Relaxed structures from a DFT study of Mn substituting for Cu at the coincidence interface of Al-terminated θ-CuAl2(001) with Ta-terminated WC-type TaN(0001)

They can include metastable forms and reference structures, such as a clean host or a free molecule. Learned potentials proposed many of the starting structures, and made any amorphous part.

A slab (Al62Cu30MnN45Ta60, net moment 2.1 μB), relaxed in r2SCAN with the first 48 atoms held:
198
Lattice="6.0007 6.0007 0 -12.0015 6.0007 0 0 0 35.52" pbc="T T F"
N 1.68 2.054 13.746
N -9.531 5.256 13.701
N -1.928 5.659 13.749
N 5.671 6.046 13.747
N -4.745 6.469 13.737
N -7.523 7.259 13.728
N -5.535 9.249 13.729
N -1.137 2.862 13.8
N -3.934 3.651 13.75
N 3.668 4.057 13.757
N -6.737 4.447 13.77
N 0.883 4.844 13.791
N 2.879 6.842 13.792
N 0.071 7.654 13.776
N -2.721 8.462 13.771
Ta -2.366 4.076 15.233
Ta -5.137 4.861 15.187
Ta -7.973 5.676 15.172
Ta -0.339 6.023 15.22
Ta -10.721 6.429 15.155
Ta -3.154 6.846 15.186
Ta 1.687 8.048 15.224
Ta -8.712 8.436 15.191
Ta -3.969 9.682 15.174
Ta -6.727 10.421 15.196
Ta -1.525 1.22 15.271
Ta 0.488 3.234 15.269
Ta 2.478 5.23 15.32
Ta -5.948 7.657 15.251
Ta -1.124 8.832 15.311
Cu -6.841 4.748 17.242
Cu -3.059 8.53 17.239
Cu -9.945 7.494 17.337
Cu -5.804 11.642 17.342
Cu -2.603 2.602 17.419
Cu -0.912 4.29 17.423
Al -4.739 3.614 17.632
Al -9.335 5.018 17.601
Al -1.927 6.425 17.613
Al -4.758 6.456 17.589
Al 0.818 6.852 17.598
Al -8.035 9.699 17.561
Al -7.471 7.071 17.698
Al -5.394 9.16 17.7
Al -0.283 1.967 17.804
Al 1.44 4.119 17.8
Al 3.557 6.237 17.795
Al -1.16 8.836 18.72
Ta -1.534 1.257 6.514
Ta 0.467 3.257 6.514
Ta -2.331 4.054 6.514
Ta -5.13 4.853 6.507
Ta 2.467 5.257 6.514
Ta -7.932 5.655 6.5
Ta -0.331 6.055 6.515
Ta -10.735 6.458 6.503
Ta -3.13 6.854 6.507
Ta -5.932 7.655 6.5
Ta 1.669 8.055 6.515
Ta -8.734 8.458 6.504
Ta -1.129 8.854 6.508
Ta -3.931 9.655 6.5
Ta -6.734 10.458 6.504
N 1.665 2.059 7.98
N -1.133 2.856 7.99
N -3.932 3.654 7.987
N 3.665 4.059 7.981
N -6.732 4.454 7.979
N 0.868 4.856 7.99
N -9.534 5.257 7.973
N -1.931 5.655 7.987
N 5.665 6.059 7.98
N -4.732 6.455 7.978
N 2.868 6.856 7.99
N -7.534 7.258 7.973
N 0.069 7.655 7.988
N -2.731 8.455 7.979
N -5.534 9.258 7.974
Ta -1.528 1.251 9.416
Ta 0.472 3.252 9.416
Ta -2.326 4.05 9.415
Ta -5.126 4.849 9.405
Ta 2.473 5.251 9.417
Ta -7.927 5.65 9.396
Ta -0.326 6.05 9.416
Ta -10.729 6.452 9.399
Ta -3.126 6.85 9.405
Ta -5.927 7.65 9.397
Ta 1.674 8.05 9.416
Ta -8.729 8.452 9.401
Ta -1.125 8.849 9.409
Ta -3.927 9.65 9.396
Ta -6.729 10.452 9.402
N -9.531 5.253 10.846
N 1.668 2.058 10.859
N -1.13 2.853 10.879
N -3.93 3.651 10.87
N 3.667 4.057 10.863
N -6.73 4.449 10.861
N 0.871 4.853 10.88
N -1.928 5.653 10.87
N 5.666 6.056 10.86
N -4.731 6.454 10.858
N 2.871 6.853 10.88
N -7.53 7.255 10.851
N 0.07 7.653 10.875
N -2.726 8.454 10.862
N -5.532 9.254 10.851
Ta -1.529 1.252 12.338
Ta 0.471 3.251 12.337
Ta -2.327 4.05 12.325
Ta -5.129 4.849 12.311
Ta 2.473 5.251 12.34
Ta -7.926 5.649 12.295
Ta -0.324 6.051 12.329
Ta -10.73 6.454 12.294
Ta -3.126 6.852 12.311
Ta -5.928 7.652 12.303
Ta 1.672 8.048 12.33
Ta -8.728 8.453 12.305
Ta -1.126 8.85 12.333
Ta -3.925 9.65 12.296
Ta -6.73 10.452 12.306
Cu -3.771 1.978 19.348
Cu -9.155 8.404 19.319
Cu -6.726 10.85 19.312
Cu -6.286 5.249 19.444
Cu -0.33 5.442 19.378
Cu -3.547 7.965 19.448
Al -2.267 3.934 19.872
Al -10.609 6.285 19.877
Al -1.489 1.149 20.378
Al 0.529 3.189 20.406
Al -7.388 7.2 20.638
Al -5.453 9.147 20.623
Al -2.668 10.293 20.613
Al -5.513 3.134 20.731
Al 3.395 4.291 20.704
Al -4.224 5.923 20.701
Al 1.557 6.115 20.715
Al -1.465 7.195 20.769
Cu -9.529 8.079 21.628
Cu -3.43 2.204 21.724
Cu -6.416 11.222 21.653
Cu -6.504 5.172 21.813
Cu -0.506 5.153 21.793
Cu -3.503 8.14 21.848
Al 0.401 1.28 22.796
Al -7.449 9.147 22.842
Al -4.4 4.223 22.906
Al 1.544 4.182 22.934
Al -8.606 6.059 22.882
Al 3.505 6.165 22.884
Al 0.493 7.211 22.935
Al -1.467 3.204 22.97
Al -2.524 6.118 23.041
Al -5.564 7.217 22.969
Al -1.452 9.084 22.956
Al -4.536 10.116 23.052
Cu -9.494 8.151 24.027
Cu -6.532 11.249 24.097
Cu -3.544 2.195 24.17
Cu -6.426 5.121 24.222
Cu -0.405 5.275 24.317
Cu -3.575 8.075 24.365
Cu -5.963 8.899 24.893
Al -10.507 6.221 25.092
Al -2.645 10.255 25.058
Al -1.435 1.279 25.253
Al 0.596 3.052 25.315
Al 3.7 3.968 25.346
Al 1.945 5.905 25.32
Al -7.682 6.974 25.279
Cu -2.086 3.821 25.438
Al -4.618 4.088 25.575
Al 0.037 7.675 25.611
Al -2.434 6.393 25.766
Al -5.176 6.719 26.096
Cu -6.066 10.973 26.608
Mn -3.548 2.08 26.74
Cu -6.833 4.928 26.697
Cu -9.315 7.992 26.657
Al -0.385 5.036 26.84
Cu -4.373 8.942 26.792
Al -1.974 8.745 27.176
Al -9.597 5.165 27.415
Al -6.862 8.849 27.378
Al 3.841 5.959 27.484
Al 0.613 1.174 27.582
Al 1.915 3.964 27.639
Al -1.352 2.681 27.743
Al -3.117 4.597 27.78
Al -5.483 3.041 28.066
Al 1.32 6.479 28.245
Al -7.802 6.705 28.333
Al -3.764 7.214 28.499
Al -1.239 6.702 28.748
Al -5.608 5.482 28.917

A slab (Al62Cu31N45Ta60), relaxed in r2SCAN with the first 48 atoms held:
198
Lattice="6.0007 6.0007 0 -12.0015 6.0007 0 0 0 35.52" pbc="T T F"
N 1.68 2.054 13.746
N -9.531 5.256 13.701
N -1.928 5.659 13.749
N 5.671 6.046 13.747
N -4.745 6.469 13.737
N -7.523 7.259 13.728
N -5.535 9.249 13.729
N -1.137 2.862 13.8
N -3.934 3.651 13.75
N 3.668 4.057 13.757
N -6.737 4.447 13.77
N 0.883 4.844 13.791
N 2.879 6.842 13.792
N 0.071 7.654 13.776
N -2.721 8.462 13.771
Ta -2.366 4.076 15.233
Ta -5.137 4.861 15.187
Ta -7.973 5.676 15.172
Ta -0.339 6.023 15.22
Ta -10.721 6.429 15.155
Ta -3.154 6.846 15.186
Ta 1.687 8.048 15.224
Ta -8.712 8.436 15.191
Ta -3.969 9.682 15.174
Ta -6.727 10.421 15.196
Ta -1.525 1.22 15.271
Ta 0.488 3.234 15.269
Ta 2.478 5.23 15.32
Ta -5.948 7.657 15.251
Ta -1.124 8.832 15.311
Cu -6.841 4.748 17.242
Cu -3.059 8.53 17.239
Cu -9.945 7.494 17.337
Cu -5.804 11.642 17.342
Cu -2.603 2.602 17.419
Cu -0.912 4.29 17.423
Al -4.739 3.614 17.632
Al -9.335 5.018 17.601
Al -1.927 6.425 17.613
Al -4.758 6.456 17.589
Al 0.818 6.852 17.598
Al -8.035 9.699 17.561
Al -7.471 7.071 17.698
Al -5.394 9.16 17.7
Al -0.283 1.967 17.804
Al 1.44 4.119 17.8
Al 3.557 6.237 17.795
Al -1.16 8.836 18.72
Ta -1.534 1.257 6.514
Ta 0.467 3.257 6.514
Ta -2.331 4.054 6.514
Ta -5.13 4.853 6.507
Ta 2.467 5.257 6.514
Ta -7.932 5.655 6.5
Ta -0.331 6.055 6.515
Ta -10.735 6.457 6.503
Ta -3.13 6.854 6.507
Ta -5.932 7.655 6.5
Ta 1.669 8.055 6.515
Ta -8.734 8.458 6.504
Ta -1.129 8.854 6.508
Ta -3.931 9.655 6.5
Ta -6.734 10.458 6.504
N 1.665 2.059 7.98
N -1.133 2.856 7.99
N -3.932 3.654 7.987
N 3.665 4.059 7.981
N -6.732 4.454 7.979
N 0.868 4.856 7.99
N -9.534 5.257 7.973
N -1.931 5.655 7.987
N 5.665 6.059 7.98
N -4.732 6.455 7.978
N 2.868 6.856 7.99
N -7.534 7.257 7.973
N 0.069 7.655 7.988
N -2.731 8.455 7.979
N -5.534 9.258 7.974
Ta -1.528 1.251 9.416
Ta 0.472 3.252 9.416
Ta -2.326 4.05 9.415
Ta -5.126 4.849 9.405
Ta 2.473 5.251 9.417
Ta -7.927 5.65 9.396
Ta -0.326 6.05 9.416
Ta -10.729 6.452 9.399
Ta -3.126 6.85 9.405
Ta -5.927 7.651 9.397
Ta 1.674 8.05 9.416
Ta -8.729 8.452 9.401
Ta -1.125 8.849 9.41
Ta -3.926 9.65 9.396
Ta -6.729 10.452 9.402
N -9.531 5.253 10.846
N 1.668 2.058 10.859
N -1.13 2.853 10.879
N -3.93 3.651 10.87
N 3.667 4.057 10.863
N -6.73 4.449 10.861
N 0.871 4.853 10.88
N -1.928 5.653 10.87
N 5.666 6.056 10.86
N -4.731 6.454 10.858
N 2.871 6.853 10.881
N -7.53 7.255 10.851
N 0.07 7.653 10.875
N -2.726 8.454 10.862
N -5.532 9.254 10.851
Ta -1.529 1.252 12.337
Ta 0.471 3.251 12.337
Ta -2.327 4.05 12.325
Ta -5.129 4.849 12.311
Ta 2.473 5.251 12.34
Ta -7.926 5.649 12.295
Ta -0.324 6.051 12.329
Ta -10.73 6.453 12.294
Ta -3.126 6.852 12.311
Ta -5.928 7.652 12.303
Ta 1.673 8.048 12.33
Ta -8.728 8.453 12.305
Ta -1.126 8.85 12.333
Ta -3.925 9.65 12.296
Ta -6.73 10.452 12.306
Cu -9.146 8.401 19.316
Cu -6.728 10.847 19.308
Cu -3.765 1.969 19.355
Cu -6.293 5.253 19.439
Cu -0.331 5.441 19.387
Cu -3.55 7.984 19.452
Al -2.279 3.941 19.877
Al -10.621 6.302 19.869
Al -1.495 1.153 20.385
Al 0.532 3.192 20.409
Al -7.383 7.202 20.643
Al -5.46 9.145 20.63
Al -2.679 10.313 20.594
Al -5.514 3.12 20.725
Al 3.394 4.293 20.698
Al -4.23 5.937 20.68
Al 1.554 6.112 20.731
Al -1.478 7.186 20.77
Cu -9.519 8.086 21.63
Cu -6.412 11.23 21.636
Cu -3.433 2.194 21.743
Cu -0.524 5.147 21.805
Cu -6.489 5.169 21.802
Cu -3.514 8.128 21.857
Al 0.41 1.293 22.771
Al -7.431 9.152 22.833
Al -4.376 4.22 22.872
Al 1.537 4.183 22.928
Al -8.579 6.067 22.893
Al 3.489 6.16 22.919
Al -1.485 9.104 22.877
Al -1.473 3.19 23.012
Al -5.561 7.207 22.996
Al 0.483 7.184 22.961
Al -2.53 6.125 23.092
Al -4.51 10.12 23.052
Cu -9.466 8.169 24.037
Cu -6.505 11.249 24.059
Cu -3.55 2.221 24.195
Cu -6.395 5.065 24.2
Cu -0.443 5.234 24.323
Cu -3.57 8.096 24.381
Cu -5.967 8.934 24.914
Al -10.479 6.221 25.06
Al -2.616 10.264 25.116
Al -0.213 8.455 25.221
Al -1.427 1.214 25.268
Al 0.583 3.058 25.28
Al 3.643 4.082 25.291
Al 1.749 6.015 25.348
Al -7.627 6.967 25.285
Al -4.322 4.339 25.549
Cu -1.963 3.725 25.574
Al -2.273 6.519 25.822
Al -5.101 6.843 26.152
Cu -6.584 4.889 26.618
Cu -6.09 11.03 26.56
Cu -3.543 2.053 26.666
Cu -9.318 7.958 26.667
Cu -4.334 9.058 26.817
Al -0.339 5.031 26.909
Al -1.938 8.922 27.328
Al -6.915 8.934 27.371
Al 0.496 1.273 27.496
Al 1.993 4.019 27.542
Al -9.656 5.309 27.454
Al 3.899 5.942 27.575
Al -2.977 4.783 27.921
Al -1.496 2.693 27.967
Al -5.366 3.06 28.001
Al -7.632 6.647 28.224
Al 1.399 6.504 28.274
Al -3.712 7.364 28.562
Al -1.146 6.835 28.744
Al -5.449 5.474 28.917

A slab (Al62Cu30MnN45Ta60, net moment 2.5 μB), relaxed in r2SCAN with the first 48 atoms held:
198
Lattice="6.0007 6.0007 0 -12.0015 6.0007 0 0 0 35.52" pbc="T T F"
N 1.68 2.054 13.746
N -9.531 5.256 13.701
N -1.928 5.659 13.749
N 5.671 6.046 13.747
N -4.745 6.469 13.737
N -7.523 7.259 13.728
N -5.535 9.249 13.729
N -1.137 2.862 13.8
N -3.934 3.651 13.75
N 3.668 4.057 13.757
N -6.737 4.447 13.77
N 0.883 4.844 13.791
N 2.879 6.842 13.792
N 0.071 7.654 13.776
N -2.721 8.462 13.771
Ta -2.366 4.076 15.233
Ta -5.137 4.861 15.187
Ta -7.973 5.676 15.172
Ta -0.339 6.023 15.22
Ta -10.721 6.429 15.155
Ta -3.154 6.846 15.186
Ta 1.687 8.048 15.224
Ta -8.712 8.436 15.191
Ta -3.969 9.682 15.174
Ta -6.727 10.421 15.196
Ta -1.525 1.22 15.271
Ta 0.488 3.234 15.269
Ta 2.478 5.23 15.32
Ta -5.948 7.657 15.251
Ta -1.124 8.832 15.311
Cu -6.841 4.748 17.242
Cu -3.059 8.53 17.239
Cu -9.945 7.494 17.337
Cu -5.804 11.642 17.342
Cu -2.603 2.602 17.419
Cu -0.912 4.29 17.423
Al -4.739 3.614 17.632
Al -9.335 5.018 17.601
Al -1.927 6.425 17.613
Al -4.758 6.456 17.589
Al 0.818 6.852 17.598
Al -8.035 9.699 17.561
Al -7.471 7.071 17.698
Al -5.394 9.16 17.7
Al -0.283 1.967 17.804
Al 1.44 4.119 17.8
Al 3.557 6.237 17.795
Al -1.16 8.836 18.72
Ta -1.534 1.257 6.513
Ta 0.467 3.257 6.513
Ta -2.331 4.054 6.514
Ta -5.13 4.853 6.507
Ta 2.467 5.257 6.514
Ta -7.932 5.655 6.5
Ta -0.331 6.055 6.515
Ta -10.735 6.458 6.503
Ta -3.13 6.854 6.507
Ta -5.932 7.655 6.5
Ta 1.67 8.055 6.515
Ta -8.734 8.458 6.504
Ta -1.129 8.854 6.508
Ta -3.931 9.655 6.5
Ta -6.734 10.458 6.504
N 1.665 2.059 7.98
N -1.133 2.856 7.989
N -3.932 3.654 7.987
N 3.666 4.059 7.981
N -6.732 4.454 7.979
N 0.868 4.856 7.99
N -9.534 5.257 7.973
N -1.931 5.655 7.987
N 5.665 6.059 7.98
N -4.732 6.455 7.978
N 2.868 6.856 7.99
N -7.534 7.257 7.973
N 0.069 7.655 7.988
N -2.731 8.455 7.979
N -5.534 9.258 7.973
Ta -1.528 1.251 9.416
Ta 0.472 3.252 9.415
Ta -2.326 4.05 9.414
Ta -5.126 4.849 9.405
Ta 2.473 5.251 9.417
Ta -7.927 5.65 9.396
Ta -0.326 6.05 9.416
Ta -10.729 6.452 9.399
Ta -3.125 6.85 9.405
Ta -5.927 7.651 9.397
Ta 1.674 8.05 9.416
Ta -8.729 8.452 9.401
Ta -1.125 8.849 9.409
Ta -3.926 9.65 9.396
Ta -6.729 10.452 9.401
N -9.531 5.253 10.846
N 1.668 2.058 10.859
N -1.13 2.853 10.879
N -3.93 3.651 10.87
N 3.667 4.057 10.863
N -6.73 4.449 10.861
N 0.871 4.853 10.88
N -1.928 5.653 10.87
N 5.666 6.056 10.86
N -4.731 6.454 10.858
N 2.871 6.853 10.88
N -7.53 7.255 10.851
N 0.071 7.653 10.875
N -2.726 8.454 10.861
N -5.531 9.254 10.851
Ta -1.528 1.252 12.337
Ta 0.471 3.251 12.336
Ta -2.327 4.05 12.325
Ta -5.129 4.849 12.31
Ta 2.473 5.251 12.34
Ta -7.926 5.649 12.295
Ta -0.324 6.051 12.329
Ta -10.73 6.453 12.293
Ta -3.126 6.852 12.31
Ta -5.928 7.652 12.303
Ta 1.673 8.048 12.329
Ta -8.728 8.454 12.305
Ta -1.126 8.85 12.333
Ta -3.925 9.65 12.295
Ta -6.73 10.452 12.305
Cu -9.154 8.399 19.317
Cu -6.726 10.855 19.312
Cu -3.775 1.975 19.35
Cu -6.312 5.256 19.443
Cu -0.323 5.453 19.37
Cu -3.559 8.011 19.457
Al -2.284 3.947 19.837
Al -10.618 6.299 19.904
Al -1.505 1.155 20.379
Al 0.528 3.185 20.395
Al -7.409 7.194 20.643
Al -5.479 9.16 20.642
Al -2.67 10.324 20.611
Al -5.526 3.136 20.725
Al 3.371 4.319 20.664
Al -4.234 5.945 20.664
Al 1.528 6.14 20.75
Al -1.47 7.208 20.765
Cu -9.529 8.091 21.639
Cu -3.451 2.214 21.727
Cu -6.432 11.237 21.656
Cu -0.55 5.128 21.755
Cu -6.512 5.173 21.817
Cu -3.517 8.171 21.84
Al 0.443 1.243 22.826
Al -7.496 9.172 22.79
Al -4.401 4.248 22.86
Al 1.536 4.19 22.883
Al -8.604 6.063 22.928
Al 3.48 6.164 22.896
Al -5.588 7.241 22.924
Al -1.45 3.158 22.968
Al -2.557 6.133 23.008
Al 0.437 7.191 23.018
Al -1.488 9.109 22.951
Al -4.515 10.175 23.083
Cu -3.537 2.257 24.122
Cu -9.499 8.145 24.071
Cu -6.521 11.252 24.12
Cu -6.357 5.108 24.218
Cu -0.485 5.202 24.253
Cu -3.598 8.187 24.306
Cu -6.115 8.884 24.789
Al 0.57 3.125 25.171
Al 3.528 4.172 25.221
Al -8.458 4.261 25.203
Al -10.478 6.17 25.207
Al -1.495 1.227 25.271
Al 1.604 6.079 25.343
Al -7.642 7.02 25.346
Al -4.19 4.556 25.532
Al -0.074 8.605 25.457
Cu -1.892 3.664 25.589
Al -2.14 6.638 25.571
Al -4.958 7.109 26.15
Cu -3.706 2.203 26.485
Mn -4.519 9.696 26.502
Cu -6.45 5.142 26.63
Cu -9.448 8.075 26.717
Cu -6.447 11.405 26.677
Al -0.475 4.986 27.089
Al -6.935 9.052 27.306
Al 2.083 4.303 27.502
Al 0.117 2.02 27.568
Al 3.748 6.475 27.814
Al -3.056 5.568 27.928
Al -10.316 5.866 27.882
Al -2.301 10.08 27.878
Al -1.264 7.59 27.955
Al -5.16 3.513 28.105
Al 1.191 6.777 28.116
Al -2.212 3.139 28.227
Al -7.857 6.746 28.158
Al -3.925 8.065 28.474
Al -5.54 5.989 28.96

A slab (Al62Cu30MnN45Ta60, net moment 2.5 μB), relaxed in r2SCAN with the first 48 atoms held:
198
Lattice="6.0007 6.0007 0 -12.0015 6.0007 0 0 0 35.52" pbc="T T F"
N 1.68 2.054 13.746
N -9.531 5.256 13.701
N -1.928 5.659 13.749
N 5.671 6.046 13.747
N -4.745 6.469 13.737
N -7.523 7.259 13.728
N -5.535 9.249 13.729
N -1.137 2.862 13.8
N -3.934 3.651 13.75
N 3.668 4.057 13.757
N -6.737 4.447 13.77
N 0.883 4.844 13.791
N 2.879 6.842 13.792
N 0.071 7.654 13.776
N -2.721 8.462 13.771
Ta -2.366 4.076 15.233
Ta -5.137 4.861 15.187
Ta -7.973 5.676 15.172
Ta -0.339 6.023 15.22
Ta -10.721 6.429 15.155
Ta -3.154 6.846 15.186
Ta 1.687 8.048 15.224
Ta -8.712 8.436 15.191
Ta -3.969 9.682 15.174
Ta -6.727 10.421 15.196
Ta -1.525 1.22 15.271
Ta 0.488 3.234 15.269
Ta 2.478 5.23 15.32
Ta -5.948 7.657 15.251
Ta -1.124 8.832 15.311
Cu -6.841 4.748 17.242
Cu -3.059 8.53 17.239
Cu -9.945 7.494 17.337
Cu -5.804 11.642 17.342
Cu -2.603 2.602 17.419
Cu -0.912 4.29 17.423
Al -4.739 3.614 17.632
Al -9.335 5.018 17.601
Al -1.927 6.425 17.613
Al -4.758 6.456 17.589
Al 0.818 6.852 17.598
Al -8.035 9.699 17.561
Al -7.471 7.071 17.698
Al -5.394 9.16 17.7
Al -0.283 1.967 17.804
Al 1.44 4.119 17.8
Al 3.557 6.237 17.795
Al -1.16 8.836 18.72
Ta -1.534 1.257 6.513
Ta 0.467 3.257 6.513
Ta -2.331 4.054 6.514
Ta -5.13 4.853 6.507
Ta 2.467 5.257 6.514
Ta -7.932 5.655 6.5
Ta -0.331 6.055 6.515
Ta -10.735 6.458 6.503
Ta -3.13 6.854 6.507
Ta -5.932 7.655 6.5
Ta 1.669 8.055 6.515
Ta -8.734 8.458 6.504
Ta -1.129 8.854 6.508
Ta -3.931 9.655 6.5
Ta -6.734 10.458 6.504
N 1.665 2.059 7.98
N -1.133 2.856 7.989
N -3.932 3.654 7.987
N 3.665 4.059 7.981
N -6.732 4.454 7.979
N 0.868 4.856 7.99
N -9.534 5.257 7.973
N -1.931 5.655 7.987
N 5.665 6.059 7.98
N -4.732 6.455 7.978
N 2.868 6.856 7.99
N -7.534 7.257 7.973
N 0.069 7.655 7.988
N -2.731 8.455 7.979
N -5.534 9.258 7.973
Ta -1.528 1.251 9.416
Ta 0.472 3.252 9.415
Ta -2.326 4.05 9.414
Ta -5.126 4.849 9.405
Ta 2.473 5.251 9.417
Ta -7.927 5.65 9.396
Ta -0.326 6.05 9.416
Ta -10.729 6.452 9.398
Ta -3.126 6.85 9.405
Ta -5.927 7.65 9.397
Ta 1.674 8.05 9.416
Ta -8.729 8.452 9.401
Ta -1.125 8.849 9.409
Ta -3.926 9.65 9.396
Ta -6.729 10.452 9.401
N -9.531 5.253 10.846
N 1.668 2.058 10.859
N -1.13 2.853 10.879
N -3.93 3.651 10.87
N 3.667 4.057 10.863
N -6.73 4.449 10.861
N 0.871 4.853 10.88
N -1.928 5.653 10.87
N 5.666 6.056 10.86
N -4.731 6.454 10.858
N 2.871 6.853 10.88
N -7.53 7.255 10.851
N 0.07 7.653 10.875
N -2.726 8.454 10.861
N -5.532 9.254 10.851
Ta -1.529 1.252 12.337
Ta 0.471 3.251 12.336
Ta -2.327 4.05 12.325
Ta -5.129 4.849 12.311
Ta 2.473 5.251 12.34
Ta -7.926 5.649 12.295
Ta -0.324 6.051 12.329
Ta -10.73 6.453 12.293
Ta -3.126 6.853 12.31
Ta -5.928 7.652 12.303
Ta 1.673 8.048 12.329
Ta -8.728 8.453 12.305
Ta -1.126 8.85 12.333
Ta -3.925 9.65 12.295
Ta -6.73 10.452 12.306
Cu -3.772 1.939 19.346
Cu -9.153 8.385 19.334
Cu -6.737 10.834 19.294
Cu -0.321 5.443 19.377
Cu -6.311 5.264 19.453
Cu -3.53 8.005 19.451
Al -2.285 3.931 19.824
Al -10.614 6.288 19.913
Al -1.487 1.147 20.358
Al 0.546 3.169 20.4
Al -8.628 4.356 20.624
Al -5.461 9.147 20.613
Al -5.499 3.152 20.707
Al 3.393 4.28 20.697
Al -4.217 5.952 20.661
Al -7.374 7.211 20.668
Al 1.515 6.118 20.775
Al -1.445 7.209 20.78
Cu -6.419 11.225 21.606
Cu -3.429 2.193 21.705
Cu -9.48 8.086 21.679
Cu -0.57 5.1 21.763
Cu -6.44 5.196 21.846
Cu -3.473 8.189 21.83
Al 0.488 1.204 22.789
Al 3.47 6.106 22.843
Al -1.435 3.082 22.946
Al 1.526 4.143 22.902
Al -4.382 4.185 22.881
Al -7.455 9.145 22.877
Al -4.469 10.241 22.947
Al -8.488 6.075 22.998
Al -2.593 6.127 23.029
Al -5.496 7.279 22.981
Al -1.432 9.163 22.98
Al 0.407 7.161 23.067
Cu -6.511 11.222 24.025
Cu -3.52 2.161 24.102
Cu -9.466 8.101 24.118
Cu -0.55 5.116 24.258
Cu -6.211 5.209 24.277
Cu -3.493 8.341 24.265
Cu -5.916 9.031 24.86
Al 0.528 2.995 25.141
Al -10.398 5.998 25.132
Al -1.524 1.013 25.198
Al 1.636 5.891 25.262
Al -1.669 7.134 25.337
Al -5.683 2.923 25.357
Al -8.14 4.287 25.369
Al -3.754 4.81 25.388
Al -7.44 7.138 25.39
Al 3.67 3.973 25.455
Cu -1.828 3.338 25.599
Al -4.638 7.288 26.143
Cu -3.639 1.901 26.484
Cu -4.177 9.729 26.457
Cu -9.647 7.92 26.64
Cu -6.328 11.23 26.599
Al -0.765 5.06 26.866
Mn -6 5.288 26.86
Al -0.107 1.747 27.516
Al 1.713 4.062 27.518
Al -6.442 8.961 27.453
Al 3.61 5.956 27.579
Al -10.291 5.687 27.914
Al -5.019 3.311 28.023
Al -3.413 5.629 28.017
Al -7.944 6.808 28.013
Al -1.369 7.466 27.975
Al -7.901 4.132 28.059
Al 1.086 6.579 28.056
Al -2.274 3.122 28.154
Al -3.753 8.451 28.65
Al -5.629 6.812 29.026
